Computed values

Compound, Space group, System, Method, γ_surf [J m⁻²]
GaSn2Bi, R3m, (01-12) surface, r2SCAN+rVV10, 0.64
(10-11) rhombohedral Ru3MnCu3CaO12 surface, R-3, -, DFT-r2SCAN, 1.47
(0 0 1) tetragonal Zr4ScN4 surface, I4/m, -, DFT-r2SCAN, 1.54
(1 1 0) tetragonal InZn2Sc2 surface, P4/mbm, -, DFT-r2SCAN, 1.38
Sc4AsTe3, Cmmm, (010) surface, DFT-r2SCAN, 0.47
(1 1 1) monoclinic Sn3Ba2S8 surface, C2/m, -, DFT-r2SCAN, 0.30
(21-30) hexagonal Nb3S4 surface, P63/m, -, DFT-r2SCAN, 0.93
Ag2ZnSiTe4, I-4, (102) surface, DFT-r2SCAN, 0.34
(1 0 3) tetragonal Be2CaN2 surface, I4/mcm, -, DFT-r2SCAN, 1.28
(3 1 1) cubic Zn7Mo surface, Fm-3m, -, DFT-PBEsol, 1.48
Ta3Rh, Pm-3n, (100) surface, DFT-r2SCAN, 3.02
(3 1 0) monoclinic Co2Fe8Si surface, C2/m, -, DFT-r2SCAN, 2.58